DFT results

Ti2HgBr4 (C2/m, monoclinic)
functional: rev-vdW-DF2
heat of formation: -1.2 eV atom⁻¹

Na2Cd2AsP (P-4m2)
functional: DFT (r2SCAN)
heat of formation: -0.5 eV atom⁻¹

TiRhCo2 (P4/mmm, tetragonal)
functional: WC
remark: doubtful: it includes the strain energy of another functional's geometry
heat of formation: -0.4 eV atom⁻¹

ZrNiSi3 (Cmmm, orthorhombic)
functional: DFT (PBEsol)
heat of formation: -0.7 eV atom⁻¹

BaLi4Y4 (I4/mmm)
functional: DFT (PBEsol)
heat of formation: 0.3 eV atom⁻¹

Zr2PtPd3Si4 (P-4m2, tetragonal)
functional: SCAN
remark: doubtful: it includes the strain energy of another functional's geometry
heat of formation: -0.9 eV atom⁻¹

Pb2SSe (R-3m, rhombohedral)
functional: PET-OMat-S (machine-learned potential)
heat of formation: -0.6 eV atom⁻¹

LuIn2BiTe4 (P2/m, monoclinic)
functional: rev-vdW-DF2
remark: doubtful: it includes the strain energy of another functional's geometry
heat of formation: -0.6 eV atom⁻¹

TiPt7 (Fm-3m, cubic)
functional: DFT (r2SCAN)
heat of formation: -0.4 eV atom⁻¹

MoSeTe (P-1, triclinic)
functional: DFT-LDA
remark: doubtful: it includes the strain energy of another functional's geometry
heat of formation: -0.5 eV atom⁻¹

HfW2TaC4 (C2/m, monoclinic)
functional: DFT (r2SCAN)
heat of formation: -0.4 eV atom⁻¹

In2Ga3Al3As8 (P3m1, trigonal), P3m1 site ordering, fraction of unlike pairs = 0%
functional: DFT (r2SCAN)
heat of formation: -0.5 eV atom⁻¹

MgTiIrGa (F-43m)
functional: SCAN
heat of formation: -0.7 eV atom⁻¹

BaSiF (R-3m, rhombohedral)
functional: DFT (PBEsol)
heat of formation: -2.1 eV atom⁻¹

As4S5 (P21/m)
functional: rev-vdW-DF2
heat of formation: -0.2 eV atom⁻¹

Na3ScF6 (Fm-3m, cubic)
functional: DFT (PBEsol)
heat of formation: -3.1 eV atom⁻¹

K2Cd (P6/mmm, hexagonal)
functional: SCAN+rVV10
remark: doubtful: it includes the strain energy of another functional's geometry
heat of formation: 0.1 eV atom⁻¹

MnFe9CoPt (I4/mmm, tetragonal), I4/mmm site ordering, fraction of unlike pairs = 100%
functional: MACE-MPA-0 (machine-learned potential)
heat of formation: 0.0 eV atom⁻¹

C6H12AgN2O8 (P-1, triclinic)
functional: r2SCAN+D3(BJ)
heat of formation: -0.6 eV atom⁻¹

CaOsFeP2 (I-4m2, tetragonal)
functional: DFT-LDA
heat of formation: -0.9 eV atom⁻¹

In2AlSb3 (Cmcm, orthorhombic)
functional: DFT (r2SCAN)
remark: doubtful: it relaxed to a cell whose proportions differ from the given one's by over 8%
heat of formation: 0.0 eV atom⁻¹

Al2SnS4 (Cmcm, orthorhombic)
functional: DFT (r2SCAN)
heat of formation: -0.9 eV atom⁻¹

RuRh2CoAl4 (R-3m, rhombohedral)
functional: optB88-vdW
remark: doubtful: it includes the strain energy of another functional's geometry
heat of formation: -0.8 eV atom⁻¹

In4AlPSb4 (R3m, rhombohedral)
functional: vdW-DF-cx
heat of formation: -0.1 eV atom⁻¹